Calculated properties

Crystal; Symmetry; Theory; Result
Li2S2SiTe2Zn; C2, no. 5; PBEsol; "Hill-averaged shear modulus GH 16.09 GPa; Young's modulus E in the Hill approximation 42.52 GPa; Poisson's ratio (Voigt–Reuss–Hill average) 0.321; polycrystalline longitudinal elastic wave velocity vl 3.975 km/s; speed of sound (shear waves, polycrystal) 2.042 km/s"
AgBaGaPd; R3m, no. 160; SevenNet-0 (machine-learned potential); "Hill-averaged shear modulus GH 16.14 GPa; Young's modulus E in the Hill approximation 43.51 GPa; elastic constant C11 84.03 GPa; elastic constant C12 48.64 GPa; elastic constant C13 30.45 GPa; elastic constant C33 57.98 GPa"
Si4Ta5V; P4/m, no. 83; PET-OMat-S (machine-learned potential); "Hill-averaged shear modulus GH 114.8 GPa; Young's modulus E in the Hill approximation 289.4 GPa; elastic constant C11 340.7 GPa; elastic constant C12 127.7 GPa; elastic constant C13 142.8 GPa; elastic constant C33 306.3 GPa"
WPd8; I4/mmm; MACE-MPA-0 (machine-learned potential); "Hill-averaged shear modulus GH 68.29 GPa; Young's modulus E in the Hill approximation 181.9 GPa; elastic constant C11 287.3 GPa; elastic constant C12 96.77 GPa; elastic constant C13 155.6 GPa; elastic constant C33 236.4 GPa"